CCHCHCO adsorbed on the Rh(111) surface
functional: rev-vdW-DF2
shortest bond from adsorbate C to surface Rh: 1.94 Å
shortest bond from adsorbate O to surface Rh: 2.11 Å
longest C-C bond length within the adsorbate: 1.45 Å
C-H bond length within the adsorbate: 1.09 Å
C-O bond length within the adsorbate: 1.28 Å